Cs₂HfBr₄ClI [I4mm] was studied in vdW-DF-cx, where its heat of formation equals -2.08 eV per atom.
Within r²SCAN, LaSc₃O₆ [R3] is found to have a calculated density of 4.801 g/cm3, a mean nearest-neighbor separation of 2.103 Å, a unit-cell parameter a of 5.552 Å, a unit-cell parameter c of 14.37 Å, an average distance from La to its 6 nearest neighbors of 2.494 Å and an average distance from Sc to its 6 nearest neighbors of 2.134 Å.
Si at the Zn position in Ti₂ZnN MAX phase (x_Si = 25%) was studied in PBEsol, where its DOS within ~0.4 eV of EF equals 0.521 states/eV per atom.
Bi at the Sb position in In₄GaP₃Sb₂ [F222] (substitution level 1/6) was studied in optB88-vdW (remark: doubtful: it includes the strain energy of another functional's geometry), where its substitutional energy equals 0.48 eV.
NiPt2AgCu4 [Pmm2] was studied in r²SCAN, where its atomic volume equals 13.1 Å³/atom.
Within r²SCAN, MnAuZn₂ (100) [I4̄m2] (8.0 Å thick layer) is found to have an electron work function of 4.33 eV.
A neutral native Ir interstitial in SrIrIn₂Ga₂ [Pmma] (24-atom cell, chemical potentials of the pure elements) was studied in SOGGA (remark: doubtful: it includes the strain energy of another functional's geometry), where its E_form equals 0.49 eV.
The (110) surface of Mg2AuSn [P4/mmm] (13.8 Å film) was studied in r²SCAN, where its electron work function equals 3.90 eV.
A neutral As vacancy in TiRh₅As [P4/mmm] (28-atom cell, chemical potentials of the pure elements) was studied in vdW-DF3-opt2 (remark: doubtful: it includes the strain energy of another functional's geometry), where its E_form equals 3.56 eV.
Within PBEsol, Sc₂InSe [R3̄m] is found to have an atomic volume of 21.7 Å³/atom.
MgZn5SSe5 [Pm] was studied in B1WC, where its calculated Eg equals 2.41 eV.
A neutral Pt vacancy (site 2 of 3) in Pt₅Cu₃ [R3̄m] (Cu-rich limit, 32-atom supercell) was studied in AM05 (remark: doubtful: it includes the strain energy of another functional's geometry), where its E_form equals 1.59 eV.